## Sc-doped antipolar orthorhombic Pbca ZrO2 with 12.5% Sc on the cation sites and 3.12% charge-compensating O vacancies on the O sites, clamped to the polar phase's (001) plane at -2% biaxial strain, in its own lowest orientation, one quasi-random Zr28Sc4O62 cell
r2SCAN+rVV10 results
Bader charge of Sc (average): 2.12 e
Bader charge of Zr (average): 2.68 e
Bader charge of O (average): -1.35 e